Zr₃GaSe [Cmcm]; r2SCAN+SOC; near-Fermi-level density of states (DOS, window half-width ≈ 0.4 eV): 0.635 states/eV per atom
Sc₄SbTe₃ [Cmmm], substitutional Bi impurity at the Sb site (BiSb), substitution level 1/4; optB88-vdW; near-Fermi-level density of states (DOS, window half-width ≈ 0.4 eV): 0.746 states/eV per atom
ScZrS [P4/nmm], substitutional In impurity at the Sc site (InSc), substitution level 1/8; GGA-PBEsol; near-Fermi-level density of states (DOS, window half-width ≈ 0.4 eV): 0.744 states/eV per atom
Ti₂NbPd [P4/mmm], neutral Nb-on-Ti antisite defect (NbTi), 32 atoms per supercell; HSE; near-Fermi-level density of states (DOS, window half-width ≈ 0.4 eV): 0.702 states/eV per atom
MnCo2Al [Fm-3m], Fe substituting for Al, 1 in 8; r²SCAN; near-Fermi-level density of states (DOS, window half-width ≈ 0.4 eV): 0.729 states/eV per atom; spin polarization ratio near the Fermi energy: 23.84 %; net spin magnetisation per cell: 37.52 μ_B; max. atomic spin moment ms: 2.970 μ_B
CaPt₄Ag [F4̄3m], neutral vacancy on the Pt sublattice (VPt), 24 atoms per supercell; GGA-PBEsol; near-Fermi-level density of states (DOS, window half-width ≈ 0.4 eV): 0.559 states/eV per atom
Hf2Nb2TiC5 [R-3m]; GGA-PBEsol; near-Fermi-level density of states (DOS, window half-width ≈ 0.4 eV): 0.257 states/eV per atom
FeSi-type PtAl; r2SCAN+D3(BJ)-ATM; near-Fermi-level density of states (DOS, window half-width ≈ 0.4 eV): 0.224 states/eV per atom